{"formula": "MnFeCo3PtNi2", "sg": "P2/m, monoclinic", "xc": "r²SCAN+rVV10", "total magnetic moment per atom [μB per atom]": 1.73}
{"formula": "Ti2Co", "case": "(001) film, about 10 Å thick ({100} on the underlying cubic axes), with Zr for the outermost Ti", "xc": "WC", "total magnetic moment per atom [μB per atom]": 0.53}
{"formula": "Ta2Nb2CrN5", "sg": "I4mm", "case": "(110) surface, 4.3 Å film", "xc": "r²SCAN+rVV10", "remark": "not the ground state", "total magnetic moment per atom [μB per atom]": 0.23}
{"formula": "Sr2NiCu", "case": "film, in (10-10) orientation,, about 7 Å thick (on the ordered crystal's own axes), with Co for the outermost Cu", "xc": "DFT-PBEsol", "total magnetic moment per atom [μB per atom]": 0.24}
{"formula": "ScTiGe4", "case": "film, in (010) orientation,, about 9 Å thick (on the ordered crystal's own axes), with Y for the outermost Sc", "xc": "DFT-r2SCAN", "total magnetic moment per atom [μB per atom]": 0.07}
{"formula": "YCr2CoC", "sg": "P4/mmm", "xc": "DFT-HSE06", "remark": "doubtful: it relaxed to a cell whose proportions differ from the given one's by over 8%", "total magnetic moment per atom [μB per atom]": 1.51}
{"formula": "VPt2S3Se3", "sg": "Cm", "case": "sheet, 1 layer", "xc": "DFT (LDA)", "remark": "doubtful: the smearing may have much effect on the result", "total magnetic moment per atom [μB per atom]": 0.10}
{"formula": "TaCrAlC(10-10) slab", "sg": "P6_3mc, hexagonal", "case": "5.1 Å film", "xc": "DFT-r2SCAN", "total magnetic moment per atom [μB per atom]": 0.61}
{"formula": "ScIrCoSn", "sg": "F-43m", "case": "(110) surface, 4.4 Å film", "xc": "DFT-r2SCAN", "total magnetic moment per atom [μB per atom]": 0.24}
{"formula": "Mn4AlGa3Ge4", "sg": "I4mm, tetragonal", "xc": "SOGGA", "total magnetic moment per atom [μB per atom]": 0.55}
{"formula": "GdFe2B2(100) slab", "sg": "I4/mmm, tetragonal", "case": "5.4 Å film", "xc": "HISS", "total magnetic moment per atom [μB per atom]": 2.25}
{"formula": "iron(II) tantalate(010) slab", "sg": "C2/m, monoclinic", "case": "7.5 Å film", "xc": "SOGGA", "total magnetic moment per atom [μB per atom]": 0.44}
{"formula": "Ba2PoMnO6(110) slab", "sg": "Fm-3m, cubic", "case": "8.7 Å film", "xc": "HSE12", "remark": "not the ground state", "total magnetic moment per atom [μB per atom]": 0.30}
{"formula": "UCuGe", "sg": "P-6m2", "case": "(11-20) surface, 6.1 Å film", "xc": "DFT-PBEsol", "total magnetic moment per atom [μB per atom]": 0.93}
{"formula": "Fe3CoNi(110) slab", "sg": "P4mm, tetragonal", "case": "3.5 Å film", "xc": "vdW-DF-C09", "total magnetic moment per atom [μB per atom]": 2.20}
{"formula": "HfMnIrRh(110) slab", "sg": "F-43m, cubic", "case": "4.4 Å film", "xc": "DFT (LDA)", "total magnetic moment per atom [μB per atom]": 1.03}
{"formula": "CoNi3Cu2(11-20) slab", "sg": "P3m1, trigonal", "case": "7.4 Å film", "xc": "DFT-HSE06", "total magnetic moment per atom [μB per atom]": 0.78}
{"formula": "KNaPuCl6", "sg": "Cm", "xc": "PBEsol+SOC", "total magnetic moment per atom [μB per atom]": 0.41}
{"formula": "Nb2RuCo3(10-10) slab", "sg": "P6_3/mmc, hexagonal", "case": "12.4 Å film", "xc": "HSE12", "total magnetic moment per atom [μB per atom]": 1.05}
{"formula": "L10 NiFe", "sg": "P4/mmm", "case": "(110) surface, 8.7 Å film", "xc": "DFT-PBEsol", "total magnetic moment per atom [μB per atom]": 1.70}
{"formula": "Sc2FePt(110) slab", "sg": "P4/mmm, tetragonal", "case": "9.0 Å film", "xc": "r²SCAN+rVV10", "total magnetic moment per atom [μB per atom]": 0.49}
{"formula": "γ′-Ni3Al", "sg": "Pm-3m", "xc": "DFT-HSE06", "total magnetic moment per atom [μB per atom]": 0.31, "lab value": "saturation moment per atom 0.0575 μB (L12)"}
{"formula": "TiCo3Al2(010) slab", "sg": "Cmmm, orthorhombic", "case": "6.1 Å film", "xc": "BEEF-vdW", "total magnetic moment per atom [μB per atom]": 0.00}
{"formula": "Ir3Ni", "sg": "P-6m2", "case": "(11-20) surface, 5.4 Å film", "xc": "DFT-r2SCAN", "remark": "doubtful", "total magnetic moment per atom [μB per atom]": 0.20}